Computed values

Co diffusion along the Σ17 (410)[001] symmetric tilt grain boundary in fcc Cu by DFT-PBEsol (remark: the same calculation in r2SCAN missed its lab check) → migration barrier of the Co_Cu–V_Cu complex in the [001] direction 0.84 eV, migration barrier of the Co_Cu–V_Cu complex in the [1-40] direction 0.93 eV, barrier to cobalt migration by an interstitial or interstitialcy mechanism along [001] 0.31 eV
Co diffusion along the coincidence interface of Cu(111) with C-terminated 3C-SiC(-1-1-1), 13:9 coincidence cell, rotation angle 13.9°, SiC strained by -1.4% and -1.4% by DFT-r2SCAN (remark: this method missed its lab check; an idealized interface) → migration barrier of the Co_Cu–V_Cu complex in the [-101] direction 0.77 eV, migration barrier of the Co_Cu–V_Cu complex in the [1-21] direction 0.77 eV